Simulation summary

| Crystal | Symmetry | Theory | Remark | Result |
|---|---|---|---|---|
| triclinic Na2TiV2Se6 | P-1, no. 2 | DFT (r2SCAN) | - | ΔH_f -1.2 eV atom⁻¹ |
| cubic Rb2LiMoF6 | Fm-3m, no. 225 | r2SCAN+U | - | ΔE_hull 0.0 meV/atom; ρ_calc 4.44 g/cm3 |
| rhombohedral Ni3Te4 | R-3m, no. 166 | r2SCAN+rVV10 | - | minimum Ni–Ni interatomic distance 2.46 Å; minimum nickel–tellurium bond distance d_min 2.49 Å |
| K4La3NpS8 | R-3m | r2SCAN+rVV10 | - | spontaneous magnetization 0.10 T |
| K2BaO2 | P-3m1 | r2SCAN+rVV10 | - | minimum potassium–oxygen bond distance d_min 2.60 Å; minimum barium–oxygen bond distance d_min 2.81 Å |
| cubic Co5PtS8 | F-43m, no. 216 | DFT (r2SCAN) | - | Co 3d projected DOS at the Fermi level (states/eV per Co atom) 0.38; Pt 5d projected DOS at the Fermi level (states/eV per Pt atom) 0.78; S 3p projected DOS at the Fermi level (states/eV per S atom) 0.24 |
| tetragonal LaCo2As2 | I4/mmm, no. 139 | DFT (r2SCAN) | - | arsenic 4s band centre (filled states only, Fermi level at zero) -11.97 eV; per-atom electron population of the occupied As(4p) states 3.6; arsenic 4p band centre (filled states only, Fermi level at zero) -4.32 eV |
| rhombohedral RbNdIn2I6 | R3, no. 146 | r2SCAN+rVV10 shifted to the HSE06 gap | 4f levels left out | lowest photon energy with direct absorption coefficient α_dir ≥ 1 μm⁻¹ 2.98 eV; calculated absorption onset energy minus bandgap 0.11 eV; lowest photon energy with direct absorption coefficient α_dir ≥ 10 μm⁻¹ 3.22 eV; direct contribution to the absorption coefficient at 589 nm 0.00 per μm; ideal solar cell efficiency for a 0.5 μm thick absorber with direct absorption only 4.6 % |
| tetragonal Ba8Bi5As | I-4, no. 82 | r2SCAN+rVV10 | - | incompressibility 29 GPa |
| orthorhombic Ag3(PF6)F2 | C222, no. 21 | r2SCAN+rVV10 | - | per-atom electron population of the occupied Ag(4d) states 9.9; occupied Ag 4d band center relative to the valence band maximum -1.52 eV; per-atom electron population of the occupied P(3p) states 0.8; occupied P 3p band center relative to the valence band maximum -8.47 eV; per-atom electron population of the occupied F(2p) states 5.6; occupied F 2p band center relative to the valence band maximum -4.83 eV |
| Sc2NiAl8 | P4/mmm | DFT (r2SCAN) | - | C_abs/V of a small sphere in water (400–700 nm) 11 μm²/μm³; C_abs/V of a small sphere in water (700–1350 nm) 5.2 μm²/μm³ |
| monoclinic La3GaAl3 | C2/m, no. 12 | DFT (r2SCAN) | - | La 5d projected DOS at the Fermi level (states/eV per La atom) 0.72; La 4f projected DOS at the Fermi level (states/eV per La atom) 0.057; Ga 4s projected DOS at the Fermi level (states/eV per Ga atom) 0.019; Ga 4p projected DOS at the Fermi level (states/eV per Ga atom) 0.15; Al 3p projected DOS at the Fermi level (states/eV per Al atom) 0.26 |